GaAl3P4 [P-43m], zirconium replacing gallium (ZrGa), alloy with an ordered atomic arrangement by r²SCAN => d_min(Zr–P), q = +1 2.53 Å, displacement of Zr from the lattice site in charge state +1 0.02 Å, d_min(Zr–P), q = 0 2.53 Å, displacement of Zr from the lattice site in charge state 0 0.01 Å